Simulation summary

formula & symmetry & case & theory & remark & result \\
\hline
NbAs & I41md & free-standing 0.69 nm thick (100) film, 4 atomic layers, with 2.4 N atoms/nm² adsorbed in an ordered layer on the top face, 300 K, current along [001] & PBEsol + non-self-consistent spin-orbit coupling on rescaled r2SCAN geometries & not checked against measurements; functionals differ widely on its moments; run without spin, though it may be magnetic & ballistic Landauer conductance per unit width at μ − E$_F$ = -0.2 eV 1.13 G₀/nm; ballistic Landauer conductance per unit width at μ − E$_F$ = -0.1 eV 0.877 G₀/nm; ballistic Landauer conductance per unit width at μ − E$_F$ = +0.1 eV 0.880 G₀/nm; ballistic Landauer conductance per unit width at μ − E$_F$ = +0.2 eV 1.39 G₀/nm \\
Zn segregated at the Σ5 (310)[001] symmetric tilt grain boundary in bcc W & - & one solute atom per 0.79 nm² & r2SCAN meta-GGA & not checked against measurements & E$_{seg}$^FS (substitutional site in bulk W → most stable site on either fracture surface, negative = bound) -2.51 eV \\
hydroxylated ($\bar{1}$11) surface of monoclinic HfO$_2$ with 2.3 terminal OH/nm² and 2.3 bridging OH/nm² & - & band of the bend of CH bonded to two C and Ru (the 6th highest in wavenumber of 6 such; 5 modes per cell) at the reacting site after the step O-H* + RuCp2 → O-Ru(C5H5)* + CpH, 1.3 nm² cell & DFT (PBEsol) & such values missed their lab check in r2SCAN+rVV10; the product may have lower forms & harmonic freq. (intensity-weighted avg.) 824 1/cm \\
4H-SiC & - & substitutional Al on the C site, on the hexagonal site of C, net spin 2 μB at charge +1 and 1 μB at charge 0 & r2SCAN meta-GGA & the same atoms are lower as another defect; the spin is unsure; such values missed their lab check & PL band width W(0 K) for electron capture by the +1 state 0.37 eV; PL FWHM (0 K, hole capture, initial charge 0) 0.37 eV \\
Si diffusion along the Σ19 (331)[1-10] symmetric tilt grain boundary in fcc Al & - & - & r2SCAN meta-GGA & this method missed its lab check & migration energy of the Si–vacancy pair on Al sites along [1$\bar{1}$0] 0.56 eV; migration energy of the Si–vacancy pair on Al sites along [11$\bar{6}$] 1.00 eV; Si interstitial/interstitialcy migration energy, [1$\bar{1}$0] direction 0.27 eV; Si interstitial/interstitialcy migration energy, [11$\bar{6}$] direction 1.08 eV \\
HBr adsorbed on Si-terminated tetragonal WSi2(112) precovered with 6.4 Br per nm² & - & 1.24 nm² cell & optB88-vdW//rev-vdW-DF2 & the same calculation in rev-vdW-DF2 missed its lab check on clean surfaces; the surface itself rearranges; the layer has a lower arrangement that the search missed & adsorption energy, with more negative values meaning stronger binding -0.28 eV; adsorption energy relative to that on the clean surface (positive = destabilized) 0.06 eV \\
the aqueous oxidation of the Ge-Ge bond of Ge(OGeH3)3-GeH3 (a cluster model of germanium under its native oxide) by HO2⁻ & - & 3 further explicit waters, etchant at 1 mol/L, multistep oxidation & PBE0-D3(BJ)/SMD//B3LYP-D4 & this method missed its lab check & Gibbs energy change ΔG for forming the prereaction complex from the separated reactants at 25 °C 16.0 kJ mol⁻¹; Gibbs free energy change at 25 °C from the separated reactants to transition state 1 (Ge-O bond-forming step) 28.3 kJ mol⁻¹; ΔG of the adduct intermediate with respect to the separate reactants at 25 °C 13.8 kJ mol⁻¹; Gibbs energy at 25 °C of the 2nd TS (forming bond Ge–O, breaking bonds Ge–Ge and O–O) minus that of the separated reactants 63.5 kJ mol⁻¹; ΔG of the product complex vs. separated reactants (25 °C) -346.3 kJ mol⁻¹ \\
reaction of adsorbed Al(C$_2$H$_5$)$_3$ with adsorbed CuCl to form adsorbed Al(C$_2$H$_5$)$_3$Cl and an adsorbed copper atom on Al/Cu-terminated η2-CuAl(001), with cell axes ordered b < c < a & - & - & harmonic transition-state theory on optB88-vdW//rev-vdW-DF2 & the same calculation in rev-vdW-DF2 missed its lab check on barriers; only an estimate, as no saddle converged & 200 °C forward rate constant per site at unit coverages, log10(k/s⁻¹) 4.8; 300 °C forward rate constant per site at unit coverages, log10(k/s⁻¹) 6.1; 400 °C forward rate constant per site at unit coverages, log10(k/s⁻¹) 7.0; log10 of the reverse rate coefficient in s⁻¹ per surface site at 300 °C, for unit coverages of the reacting species 8.3 \\
reaction AlH3(N(CH3)3)* → AlH3* + N(CH3)3* on Al/Ni-terminated NiAl(110) precovered with 1.2 iPr-dad per nm² & - & 1.64 nm² cell, iPr-dad: 1,4-diisopropyl-1,4-diazabutadiene & r2SCAN+rVV10//rev-vdW-DF2 & the same calculation in rev-vdW-DF2 missed its lab check on clean surfaces' barriers; the barrier may be too high, as the path starts above the reactants' lowest state; the clean surface's cell may differ in width; the clean surface's value is doubtful & E$_{TS}$(covered) − E$_{TS}$(clean), both relative to the gas phase 0.16 eV \\
Si dangling bond (backed by two Si and one O) with added CH3 near the interface of SiO2 on Si0.75Ge0.25(001) strained to Si & - & 0.8 Å into the Si0.75Ge0.25 from interface 2 & HSE06 hybrid DFT & one site in one model; shallow levels aren't counted; a lower structure may be missing; its depth differs with its charge & stable charge state across the Si$_{0.75}$Ge$_{0.25}$ band gap 0.00 e \\
Ni2Si & Pnma & randomly placed Ni atoms on Si sites, 6.2 per 100 lattice sites, or 19% of the Si sites, begun with parallel moments & r2SCAN on PBEsol geometries & this functional tends to overestimate metals' moments & DOS at E$_F$ 0.55 states/(eV atom) \\
thermal ALD of NiSi on Ni/Si-terminated NiSi(010) (axes b < a < c) from Ni(CH2CHCH2)Cp, then Si2Cl6, then H2 & - & doses: 10 Pa for 2 s then 100 Pa for 10 s then 100 Pa for 10 s, with 5 s purges & a mean-field microkinetic model on RPBE//rev-vdW-DF2 (worse than guessing on published processes) & this model missed its lab check; growth from the precursor alone may be false; the precursor already loosens a ligand as it lands; the model has no sink for the precursor's carbon, so any that stays limits growth; saturation is unsure, as dense layers rebuild the surface; unlimited, CVD-like growth from an endless supply of gas, off the film's composition, with solid C favoured & net Ni GPC at 400 °C 4.2 atoms/nm²; net Si GPC at 400 °C 0.00 atoms/nm² \\
amorphous As2Se3 & - & reaction Se-Se + H2 → Se-H + H-Se of one molecule with one Se-Se bond, at one 2.36 Å bond picked as typical, with the attacked Se bonded to 1 Se and 1 As, and the leaving Se to 1 Se and 1 As at an angle of 108° to the bond & r2SCAN on r2SCAN+rVV10 geometries & barely checked against measurements; a learned potential made the glass; other bonds change too; probably about 0.2 eV too low, to judge by coupled cluster on molecules & energy of the transition state with respect to the separated reactants (free molecule and glass) 1.59 eV; E$_{TS}$ − E(lowest state of the molecule beside the bond) 0.96 eV \\
a-SiO$_2$ with a surface fluorine concentration of 4.1 at./nm² & - & etch step (*O)3SiF + HF(g) + NH3(g) → (*O)2SiF2 + *OH + NH3(g) (HF breaking the Si-O back bond, with NH3 as the proton's relay), at the Si that starts bonded to F at 1.56, O at 1.61, O at 1.62 and O at 1.64 Å, whose 1.64 Å bond breaks, 1.45 nm² cell & r2SCAN+rVV10 & one patch of a glass that a learned potential made; one site of one small amorphous model; the surface is metastable, as it has a lower form & outward dipole difference per cell, μ$_{final}$ − μ$_{initial}$, between the surfaces after and before the step, with any gaseous product desorbed 0.00 e Å \\
C$_2$H$_6$* → C$_2$H$_5$* + H* on Al/Cu-terminated θ-CuAl$_2$(101) & - & - & rev-vdW-DF2 & this method missed its lab check & activation energy from the adsorbed reactant 1.56 eV; transition-state energy referenced to the vapor-phase reactant 1.36 eV \\
the gas-phase ligand exchange SiHCl2CH3 + Al(CH3)3 → SiCl2(CH3)2 + AlH(CH3)2 & - & - & CCSD(T)//ωB97X-D3(BJ) & not checked against measurements & activation enthalpy at 298 K relative to the separated reactants on the singlet surface 85.2 kJ mol⁻¹ \\